Calculated properties

r2SCAN ΔSCF on r2SCAN+rVV10 geometries predicts that a V atom (in Cl2H2NV; bonded to N and 2 Cl, and to O of the surface) of the adsorbed product of the step O-VCl3* + NH3 → O-VCl2(NH2)* + HCl (earlier: VCl4 binds at O-H and loses Cl as HCl) on α-cristobalite SiO2(101) with 4.9 single silanols per nm² (coverage 0.61 per nm²) (remark: not checked against measurements; the product may have lower forms; less sure, as electrons probably drifted into a level that the hole pulls down; about the mean of a spin-split line; less sure for a transition metal in a compound) has a V 2p3/2 core-level shift relative to V bonded to O and 3 Cl in gas-phase VOCl3 of -2.29 eV and a final-state effect on the V 2p3/2 BE shift, referenced to V bonded to O and 3 Cl in the gas-phase VOCl3 molecule of -0.75 eV.